When the (1 0 0) surface of PdIn₂ (I4/mcm) (9.8 Å film) is calculated with v2-sregTM, the near-Fermi-level density of states (DOS, window half-width ≈ 0.2 eV) is 0.385 states/eV per atom. We ran r2SCAN+rVV10 on Ga₂TeS₄ (C2/m) (remark: doubtful: it includes the strain energy of another functional's geometry) and found that its mixing energy relative to Ga₂Te₅ and Ga₂S₅ in the C2/m structure is -141.0 meV per atom.